{"formula": "SrZnAsF", "sg": "P4/nmm", "case": "(1 0 0) slab, film thickness 4.1 Å", "xc": "HSE06", "VBM depth below vacuum [eV]": 4.55}
{"formula": "Y2SnTe4", "sg": "C2/m", "case": "(0 0 1) slab, film thickness 13.5 Å", "xc": "r2SCAN", "VBM depth below vacuum [eV]": 5.16}
{"formula": "MgHg4Se5", "sg": "I-4m2", "case": "(1 0 0) slab, film thickness 6.5 Å", "xc": "N12-SX", "VBM depth below vacuum [eV]": 5.49}
{"formula": "RbSrCl3", "sg": "Pnma", "case": "(1 0 0) slab, film thickness 7.9 Å", "xc": "rev-vdW-DF2", "VBM depth below vacuum [eV]": 6.92}
{"formula": "Rb2SrSn2Se4", "sg": "C2/m", "case": "(010) surface, 8.4 Å film", "xc": "HSE06", "VBM depth below vacuum [eV]": 4.36}
{"formula": "Sn3TeSe8", "sg": "R-3m", "case": "sheet, layer count 1", "xc": "sX-LDA", "remark": "doubtful: this k-mesh is coarse for a metal", "VBM depth below vacuum [eV]": 6.12}
{"formula": "Al2O3", "sg": "C2/c", "case": "(1 1 0) slab, film thickness 9.3 Å", "xc": "sX-LDA", "VBM depth below vacuum [eV]": 9.19}
{"formula": "Mo2SSe2Te", "sg": "C2/m", "case": "sheet, 2-layer", "xc": "MGGAC", "VBM depth below vacuum [eV]": 6.13}
{"formula": "Ge6SnSe8", "case": "sheet", "xc": "BEEF-vdW", "VBM depth below vacuum [eV]": 5.63}
{"formula": "In2TiF6", "sg": "C2/m", "case": "(0 1 0) slab, film thickness 3.8 Å", "xc": "HSEsol", "VBM depth below vacuum [eV]": 7.29}
{"formula": "Cu2SiSe3", "sg": "Imm2", "case": "(0 1 0) slab, film thickness 11.5 Å", "xc": "HISS", "VBM depth below vacuum [eV]": 5.31}
{"formula": "SrZrO3", "sg": "C2/c", "case": "(110) surface, 11.1 Å film", "xc": "HSE06", "VBM depth below vacuum [eV]": 5.59}